Formula & Symmetry & Functional & Remark & Mean density of states in a window of roughly ±0.4 eV centred on E$_{F}$ [states/eV per atom] \\
\hline
Cu2ZnPbS4 & I-4 & PBE+D3 & doubtful: the average over energy may be far from the value at the Fermi level itself, and can even change the other way & 0.346 \\